First-principles data

r2SCAN+rVV10 predicts that the reaction Si-H* + Ge2H6 → Si-GeH3* + GeH4 (ligand exchange on a hydrogen-ended surface; GeH3 = germyl) on H-saturated Si(100)-2×1 (two H per dimer, one on each Si) (1.18 nm² cell) has a change in the cell's outward dipole (at the transition state, from the surface before the step) of 0.06 e Å, a Hirshfeld charge of the reacting Si atom (at the transition state) of 0.08 e, a Hirshfeld charge of the reacting H atom (at the transition state) of -0.08 e and a change in the cell's outward dipole (after the step, with any gaseous product gone, from the surface before the step) of -0.12 e Å.
r2SCAN+rVV10 predicts that the etch step (*Ge)(*GeH)2Ge• + COF2(g) → (*Ge)(*GeH)2GeF + COF(g) (the dangling bond taking F from COF2) on Ge(110):H (1 H per top Ge) (1.36 nm² cell) has a change in the cell's outward dipole (at the transition state, from the surface before the step) of -0.35 e Å, a Hirshfeld charge of the reacting Ge atom (at the transition state) of 0.11 e, a Hirshfeld charge of the reacting C atom (at the transition state) of 0.23 e, a Hirshfeld charge of the reacting F atom (at the transition state) of -0.12 e and a change in the cell's outward dipole (after the step, with any gaseous product gone, from the surface before the step) of -0.14 e Å.